Simulation summary

crystal	space group	case	functional	result
Sn2GaLa6	-	(10-10) thin film, ~7 Å thick, indexed on the ordered crystal's axes, outermost La replaced by Ce	DFT (r2SCAN)	net magnetization 0.78 μB/atom
PbN3Br	P21/m, No. 11	-	DFT (PBEsol)	volume 17.7 A^3/atom
Ni5PdCo2	R3m, No. 160	-	DFT (PBEsol)	mean density of states in a window of roughly ±0.2 eV centred on E_F 1.384 states/eV per atom; spin polarisation near the Fermi level -74.82 %; polycrystalline shear modulus in the Voigt-Reuss-Hill approximation 106.1 GPa; Young's modulus E in the Hill approximation 275.2 GPa; elastic constant C11 399.5 GPa; elastic constant C12 156.3 GPa
GaZr4GeC2	P-6m2, No. 187	neutral C vacancy (VC), calculated in a cell of 32 atoms	DFT (r2SCAN)	average nearest-neighbor outward relaxation at the defect site 0.063 Å; largest displacement of a host atom 0.121 Å